Simulation summary

GeIr2Te3 (#4), temperature: 300 | Boltzmann equation in r2SCAN+rVV10 | average relative linewidth ⟨Γ/ω⟩ at 300 K from the r2SCAN phonon Boltzmann equation 0.23 % | relative coherence contribution to the lattice thermal conductivity at 300 K (BTE, r2SCAN) 0.42 %
NaHg2InTe4 (I-4), temperature: 300 | Boltzmann equation in r2SCAN | average relative linewidth ⟨Γ/ω⟩ at 300 K from the r2SCAN phonon Boltzmann equation 8.79 %
CuAuSiTe3 (#8), temperature: 300 | Boltzmann equation in r2SCAN | average relative linewidth ⟨Γ/ω⟩ at 300 K from the r2SCAN phonon Boltzmann equation 10.20 %
As2Te2Se (R-3m), temperature: 300 | Boltzmann equation in r2SCAN+rVV10 | average relative linewidth ⟨Γ/ω⟩ at 300 K from the r2SCAN phonon Boltzmann equation 10.60 %
CuHg2GaSe4 (#121), temperature: 300 | Boltzmann equation in r2SCAN | average relative linewidth ⟨Γ/ω⟩ at 300 K from the r2SCAN phonon Boltzmann equation 5.30 % | relative coherence contribution to the lattice thermal conductivity at 300 K (BTE, r2SCAN) 10.00 %
Mg3BiSb5 (#160) | Boltzmann equation in r2SCAN+rVV10 | average relative linewidth ⟨Γ/ω⟩ at 300 K from the r2SCAN phonon Boltzmann equation 10.09 %
VCr3Si (#160), temperature: 300 | Boltzmann equation in r2SCAN | average relative linewidth ⟨Γ/ω⟩ at 300 K from the r2SCAN phonon Boltzmann equation 0.10 % | relative coherence contribution to the lattice thermal conductivity at 300 K (BTE, r2SCAN) 0.00 %
Pt2SnSb2Te (#4), temperature: 300 | Boltzmann equation in r2SCAN+rVV10 | average relative linewidth ⟨Γ/ω⟩ at 300 K from the r2SCAN phonon Boltzmann equation 0.30 % | relative coherence contribution to the lattice thermal conductivity at 300 K (BTE, r2SCAN) 0.48 %